Crystal, Symmetry, System, Method, Mean electron mass [electron masses], experiment
GeSi4C5, R3m, -, GFN1-xTB (tight binding), 0.43, -
ordered Na0.5Li0.5NbO3, R3, "biaxial ε∥ = +0.8%, (11-20) plane", revPBE, 1.40, -
NbPO5, P4/nmm, +4.5% shear strain between [001] and [100], PBE, 1.72, -
ordered In0.5GaAl0.5O3, R3, "+3% biaxial strain parallel to (0001), zero out-of-plane strain", PBE, 0.20, -
anatase O2Ti, I41/amd, "-3% biaxial strain parallel to (100), zero out-of-plane strain", PBEsol, 0.52, "unstrained O2Ti (anatase, I41/amd): electron mass 1 m_e (smallest effective mass, slightly oxygen-deficient)"
GeO6Si2, C222, -, PBEsol, 0.54, -
ordered In0.8Al0.2P, Imm2, under 4 GPa pressure, PBE, 0.10, -
Ba3Hf2O9Zr, P4/mmm, -, PBE, 0.54, -
BaPTe3, P21/c, -, PBEsol, 0.47, -
ordered AlSe0.5S0.5, -, "two-dimensional structure, ε_biax = +2% in plane", r2SCAN, 0.48, -
Al2GaN4Y, P3m1, -, revPBE, 0.24, -
ordered Sn0.25Si0.75O2, R3m, -, PBEsol, 0.76, -